Calculated properties

Task: estimate the DD-PBE0 + transition-state theory with r²SCAN prefactors result for an O vacancy in amorphous InGaZnO4 of low density (5.24 g/cm³) (mean over samples) (remark: a learned potential made the glass; not checked against measurements).
Answer: log10 of the defect diffusion coefficient in cm²/s for charge state +2 at 100 °C -24.2, log10 of the defect diffusion coefficient in cm²/s for charge state +2 at 200 °C -19.2, log10 of the defect diffusion coefficient in cm²/s for charge state +2 at 300 °C -16.0 and log10 of the defect diffusion coefficient in cm²/s for charge state +2 at 400 °C -13.8